{"compound": "Cs2Pt", "space_group": "P63/mmc", "method": "r2SCAN", "enthalpy of formation [eV/atom]": -0.1}
{"compound": "LiGeBr3", "space_group": "R-3", "method": "a symmetry test for piezoelectricity", "maximum piezoelectric energy-harvesting FOM (e31,f)²/(ε_0ε_r) [GPa]": 0.0, "hydrostatic charge constant (dh) [pC/N]": 0.0, "largest shear component of the piezoelectric tensor dij [pC/N]": 0.0, "maximum thickness-shear mode (TSM) coupling k² [%]": 0.0}
{"compound": "BiCa6AsN2", "space_group": "P4/mmm", "method": "r²SCAN+rVV10", "enthalpy of formation [eV/atom]": -1.3}
{"compound": "Zn3Ni2Ge", "space_group": "Fd-3m", "method": "r2SCAN", "enthalpy of formation [eV/atom]": -0.2}
{"compound": "HgNa2O2", "space_group": "I4/mmm", "method": "HSE06", "theoretical direct gap Eg^dir [eV]": 3.03}
{"compound": "RbCaI3", "space_group": "Pnma", "method": "r2SCAN", "enthalpy of formation [eV/atom]": -1.8}
{"compound": "RhLi7", "space_group": "Fm-3m", "method": "PBEsol", "enthalpy of formation [eV/atom]": 0.0}
{"compound": "delta-SnAu", "method": "r2SCAN", "enthalpy of formation [eV/atom]": -0.1, "expt.": "formation enthalpy = -31 kJ/mol (nickel arsenide structure)"}
{"compound": "LaNiPH2", "space_group": "P63/mmc", "method": "PBEsol, quasi-harmonic to first order", "mean linear CTE (300–1000 K, PBEsol) [ppm/°C]": 13.6, "mean linear thermal expansivity at 300 K calculated with the PBEsol functional [ppm/°C]": 11.4, "PBEsol Grüneisen parameter γ at 300 K": 1.66, "thermal pressure coefficient αK_T at 300 K (PBEsol) [MPa/K]": 3.60}
{"compound": "Sn2Na", "space_group": "P4/nmm", "method": "r2SCAN", "theoretical energy gap [eV]": 0.0}
{"compound": "Mg2In3Te5", "space_group": "Immm", "method": "r²SCAN+rVV10, from the optical spectrum", "free-carrier plasma energy [eV]": 4.07}
{"compound": "GaTi5Sb2", "space_group": "I4/mcm", "method": "a learned potential, at 300 K with vibrations, on a structure that the potential relaxed and DFT didn't", "mean atomic volume at T = 300 K from a machine-learned force field with lattice vibrations [Å^3/atom]": 17.73}
{"compound": "BiPoF", "space_group": "R-3m", "method": "vdW-DF-cx", "total magnetic moment per atom [μ_B/atom]": 0.0}
{"compound": "AuRbCs", "space_group": "Cmcm", "system": "wavelength: 555, thickness: 200", "method": "PBEsol", "reflectance contrast between polarisations at 555 nm [points]": 33}
{"compound": "KNbTe2", "space_group": "P63/mmc", "system": "carriers: electrons", "method": "a model fitted to full electron-phonon transport (PBEsol, on bands fitted to HSE06's, with spin-orbit coupling)", "optimized power factor S²σ for electron doping (directional mean, model calibrated on full matrix elements) [μW/(cm K²)]": 37}
{"compound": "InNbTi2", "space_group": "P42/mmc", "method": "r²SCAN+rVV10", "enthalpy of formation [eV/atom]": -0.1}